Simulation summary

Within r2SCAN+rVV10, WSe$_3$ (Im$\bar{3}$) ((001)-plane biaxial strain: -3%) is found to have a calculated band gap of 0.00 eV.
Within LDA, SrO2 (Immm) (+1% uniaxial strain along [100]) is found to have a calculated band gap of 2.02 eV.
ordered Pt$_5$Si$_{0.5}$Ge$_{0.5}$ (P$\bar{1}$) was studied in r2SCAN+rVV10, where its calculated band gap equals 0.00 eV.
FeIr$_2$Cd$_3$ (P4/mmm) was studied in HSE06 (remark: not the ground state), where its calculated band gap equals 0.00 eV.